Computed values

* Fe-Co-Pt compound Fe2Co3Pt4 [C2/m, no. 12]: PET-OMat-S (machine-learned potential) arithmetic mean of the Voigt and Reuss shear moduli 123.8 GPa, polycrystalline Young's modulus (Hill) 301.6 GPa, Poisson's ratio νH in the Hill approximation 0.218
* TiRhP [F-43m]: hybrid DFT (HSE06) arithmetic mean of the Voigt and Reuss shear moduli 70.08 GPa, polycrystalline Young's modulus (Hill) 187.8 GPa, C11 255.6 GPa, C12 166.2 GPa, C44 94.79 GPa, Poisson's ratio νH in the Hill approximation 0.340
* Sc4ZrN4 [I4/m]: PET-MAD-S 1.6 (machine-learned potential) arithmetic mean of the Voigt and Reuss shear moduli 137.6 GPa, polycrystalline Young's modulus (Hill) 325.2 GPa, C11 356.5 GPa, C12 67.41 GPa, C13 85.65 GPa, C33 343.8 GPa
* Hf-Cu-Ga compound Hf2CuGa [Fm-3m, no. 225]: PET-OMat-S (machine-learned potential) arithmetic mean of the Voigt and Reuss shear moduli 38.73 GPa, polycrystalline Young's modulus (Hill) 105.5 GPa, C11 149.8 GPa, C12 115.2 GPa, C44 65.81 GPa, Poisson's ratio νH in the Hill approximation 0.361
* AgSbSeS2 [Cm, no. 8]: PET-OMat-S (machine-learned potential) arithmetic mean of the Voigt and Reuss shear moduli 11.02 GPa, polycrystalline Young's modulus (Hill) 29.38 GPa, maximum phonon frequency at Γ (simulation cell) 381.6 cm-1, ΔE_mix vs. C2/m AgSbSe3 and C2/m AgSbS3 5.245 meV atom⁻¹, Poisson's ratio νH in the Hill approximation 0.333, speed of sound (longitudinal, polycrystalline) 3.055 km s⁻¹
* Mn-Ga compound Mn5Ga6 [Immm, no. 71]: SevenNet-l3i5 (machine-learned potential) arithmetic mean of the Voigt and Reuss shear moduli 37.78 GPa, polycrystalline Young's modulus (Hill) 99.51 GPa, Poisson's ratio νH in the Hill approximation 0.317, speed of sound (longitudinal, polycrystalline) 4.299 km s⁻¹, polycrystalline transverse sound velocity 2.225 km s⁻¹, Debye temperature ΘD from the average sound velocity 309.9 K
* Ca2Ti2SO5 [Fmm2, no. 42]: MACE-MPA-0 (machine-learned potential) arithmetic mean of the Voigt and Reuss shear moduli 45.93 GPa, polycrystalline Young's modulus (Hill) 118.0 GPa, maximum phonon frequency at Γ (simulation cell) 762.4 cm-1, Poisson's ratio νH in the Hill approximation 0.284, speed of sound (longitudinal, polycrystalline) 6.778 km s⁻¹, polycrystalline transverse sound velocity 3.722 km s⁻¹
* Co-Ni-Cu-Pt compound Co2Ni4Cu3Pt [C2, no. 5]: PET-OMat-S (machine-learned potential) arithmetic mean of the Voigt and Reuss shear moduli 76.99 GPa, polycrystalline Young's modulus (Hill) 202.9 GPa, maximum phonon frequency at Γ (simulation cell) 276.8 cm-1, ΔE_mix vs. Imm2 CoNi2Cu2 and Imm2 CoNi2Pt2 -12.48 meV atom⁻¹, Poisson's ratio νH in the Hill approximation 0.318, speed of sound (longitudinal, polycrystalline) 5.224 km s⁻¹
* Ga5Al3As4Sb4 [Cm, no. 8]: DFT-PBEsol arithmetic mean of the Voigt and Reuss shear moduli 34.09 GPa, polycrystalline Young's modulus (Hill) 85.88 GPa, Poisson's ratio νH in the Hill approximation 0.260, HV (empirical estimate) 5.148 GPa
* W-Ta-Mo compound W4Ta7Mo5 [P-43m, no. 215]: PET-OMat-S (machine-learned potential) arithmetic mean of the Voigt and Reuss shear moduli 72.17 GPa, polycrystalline Young's modulus (Hill) 196.4 GPa, maximum phonon frequency at Γ (simulation cell) 225.9 cm-1, ΔE_mix vs. Fm-3m WMo3 and Fm-3m WTa3 -107.7 meV atom⁻¹, Poisson's ratio νH in the Hill approximation 0.360, speed of sound (longitudinal, polycrystalline) 4.647 km s⁻¹
* Fe-Co-Al compound Fe4CoAl [P4/mmm, no. 123]: PET-OMat-S (machine-learned potential) arithmetic mean of the Voigt and Reuss shear moduli 79.76 GPa, polycrystalline Young's modulus (Hill) 199.9 GPa, C11 192.1 GPa, C12 95.90 GPa, C13 108.9 GPa, C33 207.8 GPa
* dysprosium copper antimonide (DyCuSb2) [P4/nmm, no. 129]: SevenNet-l3i5 (machine-learned potential) arithmetic mean of the Voigt and Reuss shear moduli 23.73 GPa, polycrystalline Young's modulus (Hill) 64.12 GPa, C11 110.5 GPa, C12 59.30 GPa, C13 56.86 GPa, C33 85.01 GPa